Simulation summary

2H-tungsten(IV) selenide (P63/mmc, #194), H_{Se}
functional: r2SCAN+rVV10
remark: this charge state isn't settled
distance from the H atom to its nearest neighbour, W (charge -1): 1.82 Å
displacement of the H atom from the lattice site (charge -1): 0.83 Å